First-principles data

CaCu2AlS4 in I-42m was studied in DFT-r2SCAN, where its average DOS within approximately ±0.4 eV of the Fermi level equals 0.365 states/eV per atom.
Within HSE12, W on the Ti site in TiAg4 in C2/m (1 out of 6) is found to have an average DOS within approximately ±0.4 eV of the Fermi level of 0.460 states/eV per atom.
Within DFT-PBEsol, Ba on the La site (8-fold site) in La4CuO7 in C2/m (1 out of 12) is found to have an average DOS within approximately ±0.4 eV of the Fermi level of 0.103 states/eV per atom.
TiNb2WCo2 in I4mm was studied in DFT-PBEsol, where its average DOS within approximately ±0.4 eV of the Fermi level equals 1.094 states/eV per atom and its highest Γ-point phonon frequency of the simulation cell equals 277.4 1/cm.
Within MN15-L, As on the P site in MgNiP in P6_3/mmc (1 out of 8) is found to have an average DOS within approximately ±0.4 eV of the Fermi level of 0.472 states/eV per atom.
Within HSEsol, Ni6Ge2Si in P-62m is found to have an average DOS within approximately ±0.4 eV of the Fermi level of 0.236 states/eV per atom.
Within WC, Cu in C2/m is found to have an average DOS within approximately ±0.4 eV of the Fermi level of 0.274 states/eV per atom.
Ir on the Co site in TaRuCoAl in F-43m (1 out of 8) was studied in DFT-r2SCAN, where its average DOS within approximately ±0.4 eV of the Fermi level equals 0.316 states/eV per atom, its spin polarization near the Fermi level equals 95.89 %, its total magnetic moment per cell equals 8 μB and its max. atomic spin moment ms equals 1.483 μB.
Pd on the Cu site in AuCu2InSn4 in P-3m1 (1 out of 8) was studied in DFT-HSE06, where its average DOS within approximately ±0.4 eV of the Fermi level equals 0.370 states/eV per atom.
Cu on the Ru site in VRuCoSi3 in R3m (1 out of 4) was studied in rMS-RPBEl, where its average DOS within approximately ±0.4 eV of the Fermi level equals 0.563 states/eV per atom.
Ti2AgAl3 in R-3m was studied in DFT-PBEsol, where its average DOS within approximately ±0.4 eV of the Fermi level equals 0.881 states/eV per atom, its spin polarization near the Fermi level equals -1.22 % and its max. atomic spin moment ms equals 0.061 μB.
Sc on the Ti site in Ti3Ni2Au3 in P-62m (1 out of 9) was studied in optB88-vdW (remark: doubtful: the average over energy may be far from the value at the Fermi level itself, and can even change the other way), where its average DOS within approximately ±0.4 eV of the Fermi level equals 0.843 states/eV per atom.